DFT results

Task: estimate the rev-vdW-DF2//r²SCAN+rVV10 result for the reaction GaMe3 → GaMe2* + Me* (dissociative adsorption) on clean ruthenium (0001) surface (1.01 nm² cell) (remark: not checked against measurements).
Answer: reaction energy at the most stable site found, from separated reactants to product -2.24 eV